Computed values

[r2SCAN+rVV10] bare W(110), surface W atom (bonded to 10 W, and to 2 C of the adsorbate; 0.1 Å below the adsorbate-free surface's top heavy atom) beside intact adsorbed Mo(CO)6, coverage 0.88 per nm² (remark: at best metastable, as a reacted form is lower): minimum bond distance r_min(W–W) = 2.68 angstrom, d_max(W–W) = 3.24 angstrom, minimum W–C bond distance to the adsorbed species = 2.14 angstrom, longest surface–adsorbate W–C bond = 2.15 angstrom